Calculated properties

Formula	System	Functional	Remark	Result
amorphous InGaZnO4 of low density (5.53 g/cm³)	In atom (bonded to 6 O at 2.07 to 2.48 Å), defect-free, quenched sample 8	LAK on r2SCAN geometries	such values missed their lab check, which had only other elements; a learned potential made the glass	QCC C_Q for In-115 -310 MHz
a-In–Ga–Zn–O with cation ratio In:Ga:Zn = 3:2:1	In atom (bonded to 6 O at 2.00 to 2.41 Å), quenched structure 1, no defects	r2SCAN with semicore states	such values missed their lab check, which had only other elements; a learned potential made the glass; the sign means little, as η is near 1	QCC C_Q for In-115 -175 MHz
a-In–Ga–Zn–O with cation ratio In:Ga:Zn = 2:1:1	In atom (bonded to 6 O at 2.05 to 2.63 Å), quenched structure 4, no defects	r2SCAN with semicore states	such values missed their lab check, which had only other elements; a learned potential made the glass	QCC C_Q for In-115 -235 MHz
a-In–Ga–Zn–O with cation ratio In:Ga:Zn = 1:2:1	In atom (bonded to 6 O; 3.52 Å from the defect) at an O vacancy holding one H (charge -1; as H on metal; the missing O was bonded to 1 In, 2 Ga and 1 Zn; nearest metals Ga at 1.8 Å, In at 2.0 Å, In at 2.2 Å, Zn at 2.5 Å and In at 3.2 Å)	HSE06 on r2SCAN geometries	such values missed their lab check, which had only other elements; a learned potential made the glass; the structure isn't a minimum in HSE06; metals trap two of the electrons, and in HSE06 such forms are almost never as stable as charge +1	QCC C_Q for In-115 -436 MHz
In-Ga-O in the amorphous phase (In:Ga at. ratio 3:1)	In atom (bonded to 6 O; 2.18 Å from the defect) at an O vacancy (charge +2; the missing O was bonded to 3 In; nearest metals In at 2.2 Å, In at 2.3 Å, In at 2.3 Å, In at 3.6 Å and In at 3.6 Å)	LAK on r2SCAN geometries	such values missed their lab check, which had only other elements; a learned potential made the glass	QCC C_Q for In-115 105 MHz
a-In–Ga–Zn–O with cation ratio In:Ga:Zn = 1:1:2	In atom (bonded to 6 O; 3.93 Å from the defect) at an O vacancy holding one H (charge +1; as H on metal; the missing O was bonded to 3 In and 1 Zn; nearest metals Zn at 1.9 Å, In at 2.2 Å, In at 2.3 Å, In at 2.7 Å and Zn at 3.6 Å)	LAK on r2SCAN geometries	such values missed their lab check, which had only other elements; a learned potential made the glass; includes a lasting rearrangement of the glass	QCC C_Q for In-115 189 MHz
a-In–Ga–Zn–O with cation ratio In:Ga:Zn = 5:1:3	In atom (bonded to 6 O at 2.18 to 2.31 Å), quenched structure 3, no defects	r2SCAN with semicore states	such values missed their lab check, which had only other elements; a learned potential made the glass	QCC C_Q for In-115 -95 MHz
a-In–Ga–Zn–O with cation ratio In:Ga:Zn = 4:1:1	In atom (bonded to 6 O at 2.09 to 2.35 Å), quenched structure 3, no defects	LAK on r2SCAN geometries	such values missed their lab check, which had only other elements; a learned potential made the glass	QCC C_Q for In-115 -250 MHz
a-In–Ga–Zn–O with cation ratio In:Ga:Zn = 5:1:6	In atom (bonded to 5 O at 2.09 to 2.18 Å), quenched structure 1, no defects	HSE06 on r2SCAN geometries	such values missed their lab check, which had only other elements; a learned potential made the glass	QCC C_Q for In-115 125 MHz
a-In–Ga–Zn–O with cation ratio In:Ga:Zn = 3:1:2	In atom (bonded to 5 O; to 6 O without the defect; 2.40 Å from the defect) at an O vacancy holding one H (charge +1; as H on metal; the missing O was bonded to 2 In and 1 Ga; nearest metals Ga at 1.8 Å, In at 2.2 Å, In at 2.4 Å, Ga at 3.4 Å and Zn at 3.5 Å)	HSE06 on r2SCAN geometries	such values missed their lab check, which had only other elements; a learned potential made the glass	QCC C_Q for In-115 -189 MHz
In-Zn-O in the amorphous phase (In:Zn at. ratio 2:1)	In atom (bonded to 5 O; 3.50 Å from the defect) (the higher in coupling of 2 such) at interstitial H (charge -1; as H on metal; nearest metals Zn at 1.6 Å, Zn at 1.7 Å, In at 3.0 Å, Zn at 3.3 Å and In at 3.4 Å)	HSE06 on r2SCAN geometries	such values missed their lab check, which had only other elements; a learned potential made the glass; usually not the lowest form at this charge	QCC C_Q for In-115 295 MHz
a-In–Ga–Zn–O with cation ratio In:Ga:Zn = 3:1:1	In atom (bonded to 5 O; 2.90 Å from the defect) at interstitial H (charge -1; as H on metal; nearest metals In at 2.0 Å, In at 2.0 Å, In at 2.8 Å, In at 2.9 Å and In at 3.0 Å)	DFT (r2SCAN)	such values missed their lab check, which had only other elements; a learned potential made the glass; usually not the lowest form at this charge; includes a lasting rearrangement of the glass	QCC C_Q for In-115 179 MHz; ηQ 0.88
In₂O₃ in the amorphous phase	In atom (bonded to 5 O; 3.65 Å from the defect) at an O vacancy holding two H (charge 0; as two H on metals; the missing O was bonded to 4 In; nearest metals In at 2.1 Å, In at 2.4 Å, In at 2.7 Å, In at 2.8 Å and In at 3.5 Å)	HSE06 on r2SCAN geometries	such values missed their lab check, which had only other elements; a learned potential made the glass; includes a lasting rearrangement of the glass	QCC C_Q for In-115 233 MHz
amorphous In-Ga-Zn oxide (In:Ga:Zn = 4:2:3)	In atom (with a share of the trapped electrons; neighbours O at 2.12, 2.20, 2.21, 2.23 and 2.29 Å; nearest metal In at 2.81 Å; 2.09 Å from the defect) at an O vacancy (charge 0; the missing O was bonded to 3 In; nearest metals In at 1.5 Å, In at 2.1 Å, In at 2.5 Å, Zn at 2.8 Å and Zn at 3.3 Å)	LAK on r2SCAN geometries	such values missed their lab check, which had only other elements; a learned potential made the glass; the sign means little, as η is near 1	QCC C_Q for In-115 88 MHz; ηQ 0.71
amorphous In-Ga-Zn oxide (In:Ga:Zn = 2:2:1)	In atom (bonded to 6 O at 2.10 to 2.35 Å), defect-free, quenched sample 1	DFT (r2SCAN)	such values missed their lab check, which had only other elements; a learned potential made the glass; the sign means little, as η is near 1	QCC C_Q for In-115 133 MHz; ηQ 1
a-In–Ga–Zn–O with cation ratio In:Ga:Zn = 10:1:1	In atom (bonded to 6 O at 2.11 to 2.31 Å), quenched structure 1, no defects	HSE06 on r2SCAN geometries	such values missed their lab check, which had only other elements; a learned potential made the glass; the sign means little, as η is near 1	QCC C_Q for In-115 -129 MHz
In-Zn-O in the amorphous phase (In:Zn at. ratio 1:1)	In atom (neighbours O at 1.99, 2.02, 2.09 and 2.16 Å; nearest metal In at 3.04 Å; 2.07 Å from the defect) at an O vacancy (charge +2; the missing O was bonded to 4 In; nearest metals In at 2.1 Å, In at 2.3 Å, In at 2.3 Å, In at 2.6 Å and Zn at 3.0 Å)	HSE06 on r2SCAN geometries	such values missed their lab check, which had only other elements; a learned potential made the glass	QCC C_Q for In-115 -421 MHz; ηQ 0.38
a-In–Ga–Zn–O with cation ratio In:Ga:Zn = 2:1:3	In atom (bonded to 6 O; 2.62 Å from the defect) at interstitial H (charge -1; as a hydroxyl; nearest metals Zn at 2.4 Å, Zn at 2.5 Å, In at 2.6 Å, In at 2.6 Å and In at 2.7 Å)	DFT (r2SCAN)	such values missed their lab check, which had only other elements; a learned potential made the glass; metals trap two of the electrons, and in HSE06 such forms are almost never as stable as charge +1; includes a lasting rearrangement of the glass	QCC C_Q for In-115 118 MHz; ηQ 0.78
a-In–Ga–Zn–O with cation ratio In:Ga:Zn = 1:3:2	In atom (bonded to 5 O; 2.68 Å from the defect) at interstitial H (charge +1; as a hydroxyl; nearest metals Ga at 2.3 Å, Zn at 2.7 Å, In at 2.7 Å, Ga at 2.9 Å and In at 2.9 Å)	HSE06 on r2SCAN geometries	such values missed their lab check, which had only other elements; a learned potential made the glass	QCC C_Q for In-115 315 MHz
amorphous In-Ga oxide (In:Ga = 1:1)	In atom (bonded to 5 O; 3.85 Å from the defect) at interstitial H (charge -1; as H on metal; nearest metals Ga at 1.6 Å, Ga at 2.0 Å, Ga at 2.8 Å, In at 3.2 Å and In at 3.2 Å)	LAK on r2SCAN geometries	such values missed their lab check, which had only other elements; a learned potential made the glass; usually not the lowest form at this charge	QCC C_Q for In-115 329 MHz